Task: estimate the PBE+D3(BJ) result for CsPbI2Br perovskite [P4/mmm, tetragonal].
Answer: mean electron mass 0.17 m_e

Q: What does DFT (PBE) give for Pb2MoWO8 [I-4]?
A: The mean electron mass is 1.12 m_e.

Task: estimate the DFT (r2SCAN) result for ordered In0.75Ga0.25N [Cm, monoclinic].
Answer: mean electron mass 0.05 m_e

Q: What does DFT (PBEsol) give for MgSiO3 (magnesium metasilicate) [C2/m, monoclinic]?
A: The mean electron mass is 0.39 m_e.

Q: What does PBEsol+D3(BJ) give for a free-standing 2D crystal of Sn3SSe5 (remark: doubtful)?
A: The mean electron mass is 0.32 m_e.

Task: estimate the DFT (r2SCAN) result for Na4SiGeS6 [Cm, monoclinic].
Answer: mean electron mass 1.40 m_e

Task: estimate the DFT (r2SCAN) result for CsRbNi2Cl6 [P-6m2, hexagonal] (remark: doubtful).
Answer: mean electron mass 4.42 m_e

Task: estimate the DFT (PBEsol) result for NaLi3TiSe4 [P-43m, cubic] (remark: doubtful).
Answer: mean electron mass 1.66 m_e

Task: estimate the DFT (PBEsol) result for Al6PN5 [Cm, monoclinic].
Answer: mean electron mass 0.35 m_e

Q: What does DFT (PBEsol) give for Na2AgCu3Cl6 [P31m, trigonal]?
A: The mean electron mass is 0.29 m_e.

Q: What does DFT-LDA give for Cd2AlIn3O8 [R-3m]?
A: The mean electron mass is 0.19 m_e.

Task: estimate the DFT (r2SCAN) result for In2Ga2AlAs5 [R3m, rhombohedral].
Answer: mean electron mass 0.05 m_e

Task: estimate the DFT (PBE) result for CeSnO4 [I41/amd, tetragonal] (remark: doubtful).
Answer: mean electron mass 8.87 m_e

Task: estimate the DFT (PBEsol) result for ordered Si1.5Ge0.5C [C2221, orthorhombic] (remark: doubtful: the gap is so narrow that the bands may be inverted).
Answer: mean electron mass 0.22 m_e

Q: What does PBE+D3(BJ) give for S [P3221]?
A: The mean electron mass is 1.26 m_e.

Task: estimate the rSCAN result for a free-standing 2D crystal of GaTe (gallium(II) telluride) [R3m, rhombohedral] (3 layers).
Answer: mean electron mass 0.26 m_e